{"compound": "Ti2NbVO8", "space_group": "Pmmm", "system": "-2% biaxial strain in the (100) plane", "method": "DFT-PBEsol", "net spin moment [μB per atom]": 0.14}
{"compound": "B2 CuZr", "system": "+3% biaxial (111) strain at constant perpendicular cell length", "method": "DFT-PBEsol", "net spin moment [μB per atom]": 0.00}